DFT results

We ran r2SCAN + one-dimensional multiphonon theory with HSE06 coupling on P_O in monoclinic HfO2 (at the O site with 3 Hf neighbors (average distance 2.08 Å), spin moment 1 μB in the +2 charge state and 0 μB in the +1 charge state, with the +1 charge state in a metastable structure) (remark: it has rearranged away from the named sites; one charge is never the lowest (negative U); other routes probably dominate; such values missed their lab check badly, and real capture can be far faster) and found that its direct nonradiative multiphonon electron capture cross section at room temperature, initial charge state +2 is 6e-22 cm².